Calculated properties

r2SCAN+rVV10 gives IrSF (R3m) a bulk modulus of 61 GPa.
hybrid DFT (HSE06) gives LaCoF7 (P21/c) a theoretical band gap of 3.73 eV.
DFT (r2SCAN) gives Zr2CoNi9 (P4/mmm) a mean Bader charge (Zr) of 1.57 e, a mean Bader charge (Co) of 0.26 e and a mean Bader charge (Ni) of -0.38 e.
DFT (r2SCAN) gives PtNb₂Ta₃ (P4/mmm) an elastic constant (C11) of 283 GPa, an elastic constant (C12) of 197 GPa, an elastic constant (C13) of 162 GPa, an elastic constant (C33) of 320 GPa, an elastic constant (C44) of 54.3 GPa and an elastic constant (C66) of 53.6 GPa.
DFT (r2SCAN) predicts that InPdRhHf (F4̄3m) has a reflectance (450 nm) of 44 %, a reflectance (550 nm) of 36 %, a reflectance (633 nm) of 33 % and a reflectance (650 nm) of 35 %.
r2SCAN shifted to the HSE06 gap gives TiSrK₂O₄ (Pmn2₁) a refractive index at long wavelengths of 1.69, an electronic permittivity of 2.87, a refractive index at 589 nm of 1.72, a birefringence at long wavelengths of 0.016, a birefringence at 589 nm of 0.018 and a Abbe number of 36.
r2SCAN+rVV10 predicts that C8H16N6O6S2 (P-1) has an electrons per atom (filled shells, N 2p) of 4.2, a band centre from the valence band top (filled shells, N 2p) of -4.71 eV, an electrons per atom (filled shells, S 3p) of 1.5 and a band centre from the valence band top (filled shells, S 3p) of -6.25 eV.
DFT (r2SCAN) gives AlZn₄Pd₃La₂ (P4̄m2) an absorption of a small sphere in water (400 to 700 nm) of 24 μm²/μm³ and an absorption of a small sphere in water (700 to 1350 nm) of 4.4 μm²/μm³.
r2SCAN+U+rVV10 gives MnCo₃O₈ (R3̄m) a mean spins with what they induce (Co) of 1 μB and a mean spins with what they induce (Mn) of 3 μB.
r2SCAN+rVV10 gives BiAg (P6₃/mmc) an interband ε2 (3 eV) of 7.0 and an interband ε2 (5 eV) of 4.7.
hybrid DFT (HSE06) predicts that V₄Zn₃CaO₁₂ (P1̄) has a sizes of the largest moments within atomic spheres (V) of 0.82 μB.
DFT (r2SCAN) gives NbGa₂LiO₆ (C2/c) a mean Bader charge (Li) of 0.91 e, a mean Bader charge (Ga) of 1.96 e, a mean Bader charge (Nb) of 2.90 e and a mean Bader charge (O) of -1.29 e.